Computed values

| Compound | Space group | System | Functional | Result |
|---|---|---|---|---|
| trigonal MgRh₃In₂(112̄0) surface | P3̄m1 | thickness t = 8.9 Å | r2SCAN+SOC | surface energy 1.62 J/m2 |
| monoclinic ordered Cd₀.₇₅Hg₀.₂₅Se₀.₂₅Te₀.₇₅(010) surface | Cm | thickness t = 4.5 Å | hybrid DFT (HSE06) | mean distance to the nearest neighbour 2.682 Å; distance between the film's outermost nuclei 2.956 Å; shortest distance between two atoms 2.593 Å |
| monoclinic YScIn₄N₆ | C2/m | - | DFT (LDA) | formation energy -0.92 eV/atom |
| triclinic Sb₂SeTe₂ | P1̄ | freestanding sheet, 1 layer thick | MS1 | electron affinity 4.43 eV |